First-principles data

S4SbY5 (Immm, No. 71) by r²SCAN -> closest Y–S contact distance 2.75 Å, closest Y–Sb contact distance 2.86 Å
KFeCr2O7(O2) (P21/m) by r²SCAN+U -> d_NN(O–O) 1.38 Å, closest Cr–O contact distance 1.58 Å, closest Fe–O contact distance 1.95 Å, closest K–O contact distance 2.76 Å